Computed values

Task: estimate the RPBE result for AsH3 on the bare ruthenium (0001) surface (molecular adsorption, coverage 0.99 nm⁻²) (remark: at best metastable, as a reacted form is lower in r2SCAN+rVV10).
Answer: shortest bond from adsorbate As to surface Ru 2.47 Å